DFT results

WGa4 (Im-3m), neutral Ga vacancy, 40-atom cell | r²SCAN+D3(BJ)-ATM (remark: doubtful) | total magnetization of the cell: 0.926 μ_B
AlGa3InSb5 (Cm), neutral Va_Ga (site 2 of 3), periodic cell with 30 atoms | r²SCAN | total magnetization of the cell: 1 μ_B | maximum spin magnetic moment on a single atom: 0.137 μ_B
AlN (F-43m), Ag_Al, sublattice concentration 1/27 | GGA-PBEsol | total magnetization of the cell: 2 μ_B | maximum spin magnetic moment on a single atom: 0.397 μ_B
1T-SnSe2 (P-3m1), Co substituting for Sn, 1 in 9 | rVV10 (remark: doubtful) | total magnetization of the cell: 0.337 μ_B | maximum spin magnetic moment on a single atom: 0.021 μ_B
CuMn4GaSe8 (I-4m2), neutral Se vacancy (next to 1 Ga and 3 Mn), 28-atom cell | HISS | total magnetization of the cell: 32 μ_B | maximum spin magnetic moment on a single atom: 4.430 μ_B
CrW2Se4Te2 (P3m1), neutral Te_W (site 2 of 2), periodic cell with 36 atoms | r²SCAN+rVV10 (remark: doubtful: the moment doesn't fit the electron count, so bands are partly filled on this k-mesh) | total magnetization of the cell: 9.625 μ_B | maximum spin magnetic moment on a single atom: 3.073 μ_B
CdCu2GeTe4 (I-42m), Ni_Cu, sublattice concentration 1/8 | N12-SX (remark: doubtful) | total magnetization of the cell: 0.999 μ_B
Ca6Si2O (P21/c), Hf_Ca (site 1 of 3), sublattice concentration 1/24 | GGA-PBEsol (remark: doubtful: the moment doesn't fit the electron count, so bands are partly filled on this k-mesh) | total magnetization of the cell: 0.604 μ_B | maximum spin magnetic moment on a single atom: 0.087 μ_B